Ba2CuAgP2 (No. 187) by r2SCAN+rVV10 -> average Bader volume of Ba 25.9 Å3, average Bader volume of Cu 18.1 Å3, average Bader volume of Ag 21.9 Å3, average Bader volume of P 27.6 Å3